Computed values

Formula; Symmetry; Method; Formation energy [eV per atom]
AcF3; P63/m; r2SCAN+rVV10; -4.5